Computed values

PBEsol on HSE06 geometries run on monoclinic HfO2, Al_Hf–W_Hf pair, charge -1, spin 1, about C1 symmetry, nucleus: Hf with 7 O at 2.04 to 2.25 Å, 3.45 Å from the atom with the most spin (remark: hardly checked against measurements for such a metal; the isotropic part lacks core polarization) finished: Hf-177 isotropic HFCC = 8.64 MHz, dipolar ¹⁷⁷Hf hyperfine coupling constant T (A∥ = a_iso + 2T) = 0.29 MHz